YCoGe2(001) surface (space group Cmcm), 8.2 Å thick film by PBEsol -> mean distance to the closest neighbouring atom 2.478 Å, height difference between the highest and lowest nuclei in the film 6.442 Å, shortest interatomic distance 2.276 Å
Nb14WFe (space group P4/mmm) by HISS -> DOS within ~0.4 eV of EF 0.926 states/eV per atom
TiSn3S4Se4 (space group Pm), Al_Sn (site 3 of 3), 1 out of 6 by LDA -> theoretical energy gap between occupied and unoccupied states 0.000 eV
ZnInNO (space group Pmc21), neutral In vacancy, 32-atom cell by r2SCAN+D3(BJ) -> net spin magnetization integrated over the cell 2.952 μB, max. atomic spin moment ms 0.763 μB
Pt2PdB(100) surface (space group Cmcm), 5.1 Å thick film by HSE06 -> E_vac − EF 5.1 eV
Mg6CdZnO8 (space group Cmmm), neutral V_O (next to 5 Mg and 1 Zn), 32-atom cell, chemical potentials of the pure elements by LDA -> E_form 6.4 eV
LaY3Hf3 (space group Amm2) by r2SCAN+SOC (remark: doubtful: it includes the strain energy of another functional's geometry) -> ΔHf 0.2 eV/atom
B8C4SeS3 (space group C2) by r²SCAN -> ΔHf -0.2 eV/atom
ZnMnAsO (space group P4mm), neutral As interstitial, 32-atom cell by EV93 (remark: doubtful) -> DOS within ~0.4 eV of EF 0.297 states/eV per atom
Ti3Nb3Ta2C6 (space group Pm) by HSEsol -> DOS within ~0.4 eV of EF 0.307 states/eV per atom, energy relative to the composition-weighted average of Ti3TaC3 and Nb3TaC3 in their Cmcm forms -12.11 meV atom⁻¹
Zr2AuGe2(100) surface (space group P4/mbm), 10.2 Å thick film by MS1 -> E_vac − EF 3.5 eV
Mg3Pt12Ag (space group P4/mmm), neutral Pt vacancy (site 2 of 5), 32-atom cell, from the pure elements by HSE06 (remark: doubtful: it includes the strain energy of another functional's geometry) -> E_form 1.4 eV